First-principles data

PW6B95-D3(BJ)//ωB97X-D3(BJ) run on gas-phase abstraction Ru(CH2CHCHCH2)(PhEt) + OH → Ru(cyclo[C(CH2CH2)CHCHCHCHCH])(CH2CHCHCH2) + H2O, PhEt: ethylbenzene (remark: the same calculation in ωB97M-V missed its lab check on activation energies) finished: enthalpic barrier at 298 K from infinitely separated reactants along the doublet reaction path = -25.4 kJ mol⁻¹
HSE06 on r2SCAN geometries run on amorphous Ga2O3, O atom (bonded to 3 Ga; 3.11 Å from the defect) at an O vacancy (charge 0; the missing O was bonded to 3 Ga; nearest metals Ga at 1.3 Å, Ga at 1.7 Å, Ga at 3.0 Å, Ga at 3.2 Å and Ga at 3.3 Å) (remark: such values missed their lab check; a learned potential made the glass; includes a lasting rearrangement of the glass) finished: NQCC C_Q for ¹⁷O = 5.98 MHz
HSE06 + one-dimensional multiphonon theory run on wurtzite AlN, Si on the N site, net spin moment: 2 μB for charge +3, 3 μB for charge +2 (remark: one charge is never the lowest (negative U); the spin is unsure; a lower electronic state was found; one vibration describes it poorly; other routes probably dominate; depends on where the coupling is taken; such values missed their lab check badly, and real capture can be far faster) finished: direct non-radiative multiphonon capture cross-section for electrons at 300 K, defect initially in charge state +3 = 2.4e-23 cm², direct non-radiative multiphonon capture cross-section for electrons at 150 K, defect initially in charge state +3 = 2.8e-23 cm², direct non-radiative multiphonon capture cross-section for electrons at 450 K, defect initially in charge state +3 = 4.2e-23 cm², electron capture coefficient Cn at 300 K by direct multiphonon capture, initial charge state +3 = 5e-16 cm³/s, Eσ for electron capture near 300 K, initial charge state q = +3 = 0.02 eV
PBE0-D3(BJ)//ωB97X-D3(BJ) run on gas-phase dissociation SnEt4 → SnEt3 + C2H5 (remark: not checked against measurements) finished: bond cleavage energy at 0 K = 2.64 eV
ωB97M-V//ωB97X-D3(BJ) run on gas-phase dissociative ionization e⁻ + Zr(NMe2)(OH)2 → Zr(NMe2)(OH)⁺ + OH + 2 e⁻ (remark: not checked against measurements) finished: thermodynamic threshold (T = 0 K) = 11.35 eV
r²SCAN run on Ta (Im-3m), Mo on Ta's site finished: net Bader charge of molybdenum = -0.65 e, magnetic moment on the Mo atom = 0.0 μB, trace of the relaxation volume tensor = -2.8 Å3, shortest Mo-Ta interatomic distance = 2.80 Å
transition-state theory on r2SCAN+rVV10 run on Ru(0001) slab carrying a complete H adlayer in the fcc hollows, reaction H2 → H* + H*, 1.01 nm² supercell, gas pressure 10 Pa (remark: this method missed its lab check on barriers) finished: Arrhenius activation energy for reaction from the adsorbed state (250 °C) = 0.65 eV, log10 of the prefactor of the reaction from the adsorbed state in s⁻¹ at 250 °C = 9.1, log10[k(250 °C)/s⁻¹] for the adsorbed precursor state reacting = 2.8, log10 γ (γ = reaction probability per collision) at 250 °C = -9.0
RPBE-D3//r2SCAN+rVV10 run on H2S adsorbed on hydroxylated monoclinic HfO2(-111), with 2.3 terminal OH, 2.3 bridging OH and 2.3 H2O per nm², coverage 0.76 per nm², intact (remark: not checked against measurements; at best metastable, as a reacted form is lower in r2SCAN+rVV10) finished: electronic adsorption energy ΔE_ads, exothermic negative = -0.52 eV
r2SCAN+rVV10 run on wurtzite Al0.83Sc0.17N with 16.7% Gd on the cation sublattice, stress-free, single Al32Sc8Gd8N48 special quasirandom structure, lowest-barrier path found without constraints for polarization reversal in 48 formula units (remark: 4f levels left out) finished: transition-state cell volume normalized per cation site = 24.55 Å3, axial ratio c/a at the transition state = 1.548, computed electronic band gap (at the transition state) = 3.14 eV
ωB97M-V/SMD//B3LYP-D4 run on H3O⁺-mediated Si–O bond hydrolysis in Si(OSiH3)2F–OSiH3 (SiO2 cluster model) in aqueous solution, associative pathway, 3 additional explicit waters, etchant concentration 1 mol/L (remark: this method missed its lab check; probably too high, as the hydronium must stay beside the bond) finished: Gibbs free energy barrier at 25 °C (largest rise from the reactants or any preceding minimum) = 102.7 kJ mol⁻¹, log10 of the pseudo-first-order Eyring rate constant per bond in s⁻¹ at 25 °C and 1 mol/L etchant = -5.2, log10 k_Eyring (second order, per bond, k in L mol⁻¹ s⁻¹, dilute limit, 25 °C) = -5.2
HSE06 on r2SCAN geometries run on a-InGaZnO4 (low density, 4.75 g/cc), O atom (bonded to 4 Zn; 2.70 Å from the defect) at an O vacancy holding one H (charge +1; as H on metal; the missing O was bonded to 2 In and 1 Zn; nearest metals In at 2.1 Å, Zn at 2.5 Å, In at 2.6 Å, Zn at 2.9 Å and Zn at 3.7 Å) (remark: such values missed their lab check; a learned potential made the glass) finished: NQCC C_Q for ¹⁷O = 2.35 MHz
optB88-vdW//rev-vdW-DF2 run on MoO(OH)Cl2* → MoO2Cl2* + H* on the Si-terminated (10-11) surface of hexagonal MoSi2 (remark: the same calculation in rev-vdW-DF2 missed its lab check) finished: reaction barrier measured from the adsorbed reactant = 0.72 eV
B2GP-PLYP-D3(BJ)//ωB97X-D3(BJ) run on gas-phase ion-pair formation e⁻ + TiEtCl → TiCl⁻ + C2H5⁺ + e⁻ (remark: not checked against measurements) finished: thermodynamic threshold (T = 0 K) = 9.48 eV
r²SCAN run on amorphous In-Ga-Zn oxide (In:Ga:Zn = 1:1:2), O atom (bonded to 2 In and 2 Zn at 1.93 to 2.24 Å), defect-free, quenched sample 5 (remark: such values missed their lab check; a learned potential made the glass) finished: NQCC C_Q for ¹⁷O = 2.27 MHz, quadrupolar asymmetry parameter ηQ = 0.10
r2SCAN+rVV10 run on trigonal Te (P3_121), substitutional Br finished: shortest Br–Te separation, defect charge +1 = 2.92 Å, Br displacement from the ideal lattice site, charge state +1 = 0.50 Å, shortest Br–Te separation, defect charge 0 = 2.77 Å, Br displacement from the ideal lattice site, charge state 0 = 0.44 Å, shortest Br–Te separation, defect charge -1 = 2.73 Å, Br displacement from the ideal lattice site, charge state -1 = 0.55 Å
scalar-relativistic ωB97M-V run on Na + Ru system (two neutral atoms in free space), lowest state found, referenced to the free atoms (remark: not checked against measurements) finished: interaction potential at an internuclear distance of 0.5 Å = 955.1 eV, interaction potential at an internuclear distance of 0.6 Å = 525.6 eV, interaction potential at an internuclear distance of 0.7 Å = 311.8 eV, interaction potential at an internuclear distance of 0.8 Å = 195.5 eV, interaction potential at an internuclear distance of 0.9 Å = 126.6 eV, interaction potential at an internuclear distance of 1 Å = 82.39 eV
r2SCAN ΔSCF on r2SCAN+rVV10 geometries run on (2×2) phase of fcc-site O on Ir(111) at 1/4 ML coverage, surface O atom (bonded to Ir, and to C of the adsorbate; 0.8 Å above the adsorbate-free surface's top heavy atom) beside reacted dicobalt hexacarbonyl tert-butylacetylene (split into C10H10Co2O4 (on Ir), CO (on Ir and O) and CO2 (with O from the slab, with no bond to the surface)), surface coverage 0.98 nm⁻² (remark: its lab check passed, but had no case like this; other products may be lower) finished: O 1s core-level binding energy relative to EF (calibrated against one experimental peak) = 530.25 eV
r2SCAN+rVV10 run on yttrium-doped Hf0.5Zr0.5O2, antipolar orthorhombic phase (Pbca), 6.25% of cation sites doped, 1.56% of oxygen sites vacant as compensation, film constrained in plane to the (001) net of the polar phase, biaxially strained by -1%, own lowest-energy orientation, alloy modeled by one Hf15Zr15Y2O63 SQS (remark: not checked against measurements) finished: film energy relative to the polar orthorhombic phase (Pca2_1) film = -17.6 meV per formula unit
RPBE on r2SCAN geometries run on Hf (P6_3/mmc), vacancy-assisted Cu migration, substitutional on the Hf site, paired with V_Hf (remark: the same calculation in r2SCAN missed its lab check on differences between solutes) finished: Q with thermal equilibrium vacancies = 2.87 eV, diffusion activation energy at constant vacancy concentration = 0.62 eV
ωB97M-V//ωB97X-D3(BJ) run on gas-phase dissociative attachment (e + SnH2(NH2)2 → NH2 + SnH2(NH2)⁻) (remark: not checked against measurements) finished: thermodynamic threshold (T = 0 K) = 1.36 eV
r2SCAN+rVV10 run on Cu(100) + 3.9 Cl/nm² (adsorbed on the bare surface), lateral cell area of 1.01 nm² (remark: from a provisional projection) finished: mean ICOHP in the starting surface of the copper–copper back bonds that remain intact, surface Cu subsequently bonded to 1 added Cl = -0.91 eV, mean ICOHP per intact Cu–Cu back bond in the modified surface, surface Cu carrying 1 added Cl = -0.86 eV
r²SCAN run on Pt1 Si1 (Pnma), hop of a host Pt atom into an adjacent Pt vacancy, migration path of 2.87 Å, initial-to-final site vector (-0.5, 0, 0.12) in crystal coordinates (remark: not checked against measurements; the crystal distorts easily, so it may depend on the cell) finished: forward hop barrier = 2.26 eV
ωB97M-V//ωB97X-D3(BJ) run on gaseous InCl3(NCMe), name: (acetonitrile)trichloroindium finished: ΔE_relax (cation, neutral geometry → cation geometry) = -1.03 eV
r²SCAN run on β-Si3N4, Ti interstitial defect, spin state with total moment 2 μB for defect charge 0 and 1 μB for defect charge -1, metastable form of the defect at charge -1 (remark: one charge is never the lowest (negative U); such values missed their lab check) finished: ΔE_rel at q = 0, initial geometry q = -1 = 0.58 eV, S (q = 0, from the q = -1 geometry) = 9.2, effective phonon energy ħΩ in charge state 0, along the 0/-1 configuration coordinate = 50 meV, ΔE_rel at q = -1, initial geometry q = 0 = 0.51 eV, S (q = -1, from the q = 0 geometry) = 8.4, effective phonon energy ħΩ in charge state -1, along the 0/-1 configuration coordinate = 45 meV
r2SCAN+rVV10 run on TiN (100), bare, reaction [C2H3O2]* + Mo(cht)(CO)3 → [C2H3O2]Mo(cht)(CO)2* + CO (Mo(cht)(CO)3 = tricarbonyl(cycloheptatriene)molybdenum) at a full inhibitor layer of acetic acid (bound by AcOH → C2H3O2* + ½ H2; 5.6 per nm²), lateral cell area: 1.78 nm² (remark: not checked against measurements; from a constrained structure, not a true saddle) finished: apparent barrier (transition state vs. separated reactants) = 3.81 eV, reaction barrier from the adsorbed state = 4.45 eV
r2SCAN+rVV10 run on SiO2(101) surface (α-cristobalite) bearing 4.9 OH/nm² as single silanols, reaction O-MoCl4* + iPrOH → O-MoCl3(OiPr)* + HCl (co-reactant's ligand exchange; following O-H* + MoCl5 → O-MoCl4* + HCl; the grafted Mo is bonded to one O of the surface), 1.63 nm² slab cell finished: Mo–O distance for the bond formed in the reaction, in the product = 1.90 Å, H–O distance for the bond formed in the reaction, in the product = 0.97 Å
r2SCAN-D4//ωB97X-D3(BJ) run on reaction TaCl3(OH)(g) + e⁻ → TaCl2(OH)⁺(g) + Cl(g) + 2e⁻ (remark: not checked against measurements) finished: thermodynamic threshold (T = 0 K) = 11.47 eV
HSE06 ΔSCF on r2SCAN+rVV10 geometries run on pristine p(2×2)-reconstructed Si(100) with buckled dimers, C atom (in CH3; bonded to 3 H, and to Si of the surface) of reacted BMe3 (split into C2H6B (on Si) and CH3 (on Si)), surface coverage 0.85 nm⁻² (remark: its lab check passed, but had no case like this; other products may be lower) finished: EB(C 1s) (adsorbate-free surface E_vac = 0, calibrated to one experimental line) = 288.88 eV
RPBE//rev-vdW-DF2 run on surface-bound Al(CH3) on the (111) facet of platinum, simulation cell of 1.29 nm² in the surface plane (remark: not checked against measurements) finished: integral formation energy per adsorbate at 0.8 nm⁻², Al(s)/CH4(g)/H2(g) references = -1.54 eV, integral formation energy per adsorbate at 3.1 nm⁻², Al(s)/CH4(g)/H2(g) references = -1.45 eV, integral formation energy per adsorbate at 4.7 nm⁻², Al(s)/CH4(g)/H2(g) references = -1.37 eV, integral formation energy per adsorbate at 6.2 nm⁻², Al(s)/CH4(g)/H2(g) references = -1.28 eV, integral formation energy per adsorbate at 7.8 nm⁻², Al(s)/CH4(g)/H2(g) references = -1.04 eV, integral formation energy per adsorbate at 8.6 nm⁻², Al(s)/CH4(g)/H2(g) references = -0.90 eV
PBEsol + Boltzmann transport with a constant mean free path run on Ca1 Co2 Si2 (I4/mmm), structure optimized with r2SCAN (remark: the same calculation in r2SCAN missed its lab check) finished: ordinary Hall coefficient for B ∥ a and ωcτ ≪ 1 at 295 K (RH < 0 for electrons) = 1.58 ×10⁻¹⁰ m³/C, low-field ordinary RH (295 K, H ∥ c) = -5.02 ×10⁻¹⁰ m³/C, directional mean of the ordinary Hall coefficient for ωcτ ≪ 1 at 295 K (RH < 0 for electrons) = -0.616 ×10⁻¹⁰ m³/C
HSE06-D3(BJ)//r2SCAN+rVV10 run on Si0.5Ge0.5(100)(2×1) with two F per dimer (one on each atom), etch step (*Si)2SiF2 → the surface without it + SiF2(g) (SiF2 leaving; once the site has reacted with 1 F2), reacting Si initially bonded to two F (1.59, 1.59 Å) and two Si (2.34, 2.34 Å), breaking the 2.34 Å bond, cell area 1.22 nm² (remark: r2SCAN+rVV10 missed its lab check on desorption; one random arrangement of the alloy) finished: ΔE for the reaction giving separated products = 3.34 eV
LAK + Boltzmann transport with a constant mean free path run on La1 Te2 (Pma2), relaxed using the r2SCAN functional, b the shortest axis and c the longest (remark: the same calculation in r2SCAN missed its lab check; without dispersion, so weakly bound layers or chains may lie too far apart; its Fermi surface is small, so slight doping could change this greatly; so anisotropic that a polycrystal's value can lie far from the mean) finished: ordinary Hall coefficient for B ∥ a and ωcτ ≪ 1 at 295 K (RH < 0 for electrons) = -1390 ×10⁻¹⁰ m³/C, ordinary low-field Hall coefficient RH for B ∥ b at 295 K (negative for electrons) = -764 ×10⁻¹⁰ m³/C, low-field ordinary RH (295 K, H ∥ c) = 563 ×10⁻¹⁰ m³/C, directional mean of the ordinary Hall coefficient for ωcτ ≪ 1 at 295 K (RH < 0 for electrons) = -529 ×10⁻¹⁰ m³/C